Computed values

Calculations on SnGaKS4 in I-4 (-0.75% (001) biaxial strain) with DFT (r2SCAN) yield a total (electronic + ionic) dielectric constant of 7.

Calculations on AlKSbH in R3m with vdW-DF3-opt1 yield a K0 of 29 GPa.

With DFT (r2SCAN), we obtain for Ca3P2O8 in C2/m a formation energy from the elements of -3.1 eV atom⁻¹. As measured, Ca3P2O8 (phase not stated) has a formation enthalpy of -4125 kJ/mol (298 K).

Calculations on chalcopyrite InLiS2 with hybrid DFT (HSE06) yield an electron band mass of 0.31 m_e.

Calculations on In5N2P2As in Imm2 with hybrid DFT (HSE06) yield a calculated minimum direct band gap of 0.295 eV.

Calculations on Sn3Ge8Si in P3m1 (shear strain of +2.25% between the [11-20] and [0001] directions) with GFN1-xTB (tight binding) (remark: without LO-TO splitting) yield a highest phonon wavenumber at q = 0 (without LO–TO splitting) of 321 cm-1.

Calculations on AlW in Cmcm with DFT (r2SCAN) yield an atomic volume of 15 Å3/atom.

With r2SCAN+rVV10, we obtain for WO2Cl2 in Pmc21 a formation energy from the elements of -1.8 eV atom⁻¹. In the lab, WO2Cl2 (phase not stated) shows a formation enthalpy of -780 kJ/mol (298 K).

With AM05, we obtain for Ga4PAsSb2 in Pmm2 a formation energy from the elements of -0.2 eV atom⁻¹.

Calculations on HfSeS in P-3m1 (superlattice with 4/4 periodicity) with r2SCAN+D3(BJ) yield a mean phonon thermal conductivity κph at a temperature of 300 K of 8.682 W/(m·K), a phonon thermal conductivity κph in the plane normal to c at 300 K of 12.41 W/(m·K), a κL,c(300 K) of 1.225 W/(m·K) and a directionally averaged lattice thermal conductivity at 300 K without isotope scattering of 8.784 W/(m·K).

Calculations on SrAs3 in C2/m (at the lattice parameters of SrP3) with DFT (r2SCAN) yield an average nearest-neighbor distance of 2.540 Å and a mean first-shell distance at the As site of 2.384 Å.

Calculations on Ga3InP2As2 in Cm with GFN1-xTB (tight binding) yield an atomic volume of 24 Å3/atom.

With r2SCAN+rVV10, we obtain for TiMo3Se2Te6 in P3m1 (-1% uniaxial strain along [1-100]) an atomic volume of 25 Å3/atom.

With hybrid DFT (HSE06), we obtain for Li3FrS2 in P-3m1 a calculated electronic band gap of 3.5 eV.

Calculations on RbCu3TeSe in P3m1 with DFT (LDA) yield a formation energy from the elements of -0.2 eV atom⁻¹.

With MACE-MPA-0 (machine-learned potential), we obtain for B19 AuTi martensite a lowest zone-centre optic mode frequency (negative when imaginary) of 58.51 cm-1.

With DFT-PBEsol, we obtain for Ru2SrP2 in I4/mmm a formation energy from the elements of -1.0 eV atom⁻¹.

With WC, we obtain for BaSrAu4 in P6/mmm (remark: doubtful: it includes the strain energy of another functional's geometry) a formation energy from the elements of -0.7 eV atom⁻¹.

Calculations on Cd3HgS2Se2 in R3m (+2% biaxial strain in the (10-10) plane) with Stillinger-Weber (force field) yield a lowest zone-centre optic mode frequency (negative when imaginary) of 45.56 cm-1.

Calculations on AlGaAg2O4 in P-6m2 with DFT (r2SCAN) (remark: doubtful: two programs disagree under PBEsol) yield a harmonic average of the effective mass of holes over crystal directions of 1.335 m_e.

Calculations on SrPtGa2Si in I4mm with PET-OMAD-S (machine-learned potential) yield a lowest zone-centre optic mode frequency (negative when imaginary) of 95.21 cm-1.

Calculations on NiIr4Si2 in R-3m with vdW-DF2 yield a calculated electronic band gap of 0.0 eV.

Calculations on In3Al2P3As2 in Imm2 (on the lattice of In3Ga2P3As2) with DFT-PBEsol (remark: without LO-TO splitting) yield a highest phonon wavenumber at q = 0 (without LO–TO splitting) of 407 cm-1.

Calculations on In2Cu3Ti in P4/mmm with MACE-MPA-0 (machine-learned potential) (remark: without LO-TO splitting) yield a highest phonon wavenumber at q = 0 (without LO–TO splitting) of 185 cm-1.

With SevenNet-l3i5 (machine-learned potential), we obtain for Al3CoTi2 in R-3m (under 2 GPa) (remark: without LO-TO splitting) a highest phonon wavenumber at q = 0 (without LO–TO splitting) of 607 cm-1.

With DFT-PBEsol, we obtain for Au5CuAs2 in I4/mmm (remark: doubtful: the cell and its end members may not have kept one structure) a mixing enthalpy with respect to Pm-3m Cu3As and Pm-3m Au3As of -1.714 meV atom⁻¹.

With DFT (r2SCAN), we obtain for CuPtPS2 in Cmc21 a lattice parameter along the a axis of 3.684 Å, a unit-cell parameter b of 15.70 Å, a length of lattice vector c of 5.735 Å, a D_calc of 7.081 g/cm3, an average nearest-neighbor distance of 2.217 Å and a mean P–neighbor distance (4 nearest neighbors) of 2.312 Å.

With mBEEF, we obtain for ZrSi3Ge4 in R3m (remark: doubtful) an electron band mass of 0.75 m_e.

Calculations on SrMgAgSn2 in F222 with MS-PBEl yield a density of states within about 0.4 eV of the Fermi energy of 0.238 states/eV per atom.

With hybrid DFT (HSE06), we obtain for CuAl2-type NiTa2 in I4/mcm (-1.5% (001) biaxial strain) a lowest zone-centre optic mode frequency (negative when imaginary) of 65.40 cm-1.

With r2SCAN+rVV10, we obtain for Al4Sb3P in P-43m an atomic volume of 27 Å3/atom.

With DFT-PBEsol, we obtain for Na3KCs2H4F2 in C2 a harmonic average of the effective mass of holes over crystal directions of 1.606 m_e, a Hill-averaged shear modulus GH of 11.02 GPa, a modulus of elasticity (Hill average) of 27.83 GPa, a highest zone-center phonon frequency of the computed cell of 902.6 cm-1, a VRH Poisson's ratio of 0.263 and a polycrystalline longitudinal elastic wave velocity vl of 3.436 km/s.